First-principles data

When Ru(CO)₂* on mixed Ru/Si-terminated RuSi(110) (CsCl structure) is calculated with rev-vdW-DF2, the minimum bond length from adsorbed-species ruthenium to surface silicon is 2.32 angstrom, the shortest adsorbate-surface Ru-Ru bond length is 2.80 angstrom, the minimum bond length from adsorbed-species carbon to surface ruthenium is 1.93 angstrom, the maximum Ru-C bond length within the adsorbate is 2.17 angstrom and the maximum C-O bond length within the adsorbate is 1.18 angstrom.